DFT results

Crystal; Space group; System; Method; Result
rhombohedral Tl6WO12; R-3; -; DFT (r2SCAN); atomic volume 13.6 Å^3/atom
monoclinic BaAuO2; C2/m; -; a search for surface states (r2SCAN); "calculated energy depth to which empty surface states extend into the bandgap 0.12 eV; calculated extent of occupied surface states into the band gap 0.00 eV; calculated total in-gap energy width of surface states 0.12 eV"
In24ReAs7Se24; P1; -; r2SCAN+rVV10; atomic volume 28.4 Å^3/atom
ZnInGaO4; R3m; (11-20) surface; DFT (r2SCAN); VBM depth below vacuum 6.26 eV
rhombohedral Ta2NbC2; R-3m; (01-18) facet; DFT-PBEsol; surface energy per unit area 2.68 J/m2
Ir2Al; Pnma; -; DFT (r2SCAN); energy cost of the most favourable interchange of two atoms of different species 1.01 eV
Sc2Si2O7; P-1; -; a search for hops corrected in HSE06 (with a learned potential, which alone relaxed some or all structures); copper interstitial migration energy along the most favorable pathway (HSE06) 0.916 eV
orthorhombic ThWGe2; Pnma; -; r2SCAN+rVV10; calculated band gap 0.00 eV